First-principles data

crystal & system & theory & remark & ⁶⁷Zn NMR quadrupolar coupling parameter C_Q [MHz] & asymmetry η$_Q$ of the quadrupole coupling tensor \\
\hline
a-In–Ga–Zn–O with cation ratio In:Ga:Zn = 4:2:3 & Zn atom (bonded to 5 O; 2.53 Å from the defect) at interstitial H (charge -1; as a hydroxyl; nearest metals In at 2.3 Å, In at 2.5 Å, Zn at 2.5 Å, In at 2.6 Å and In at 2.8 Å) & r2SCAN meta-GGA & such values missed their lab check; a learned potential made the glass; metals trap two of the electrons, and in HSE06 such forms are almost never as stable as charge +1 & -13.8 & 0.25 \\
amorphous In-Ga-Zn oxide (In:Ga:Zn = 1:3:2) & Zn atom (bonded to 4 O at 1.94 to 2.07 Å), defect-free, quenched sample 1 & r2SCAN meta-GGA & such values missed their lab check; a learned potential made the glass & 22.9 & 0.68 \\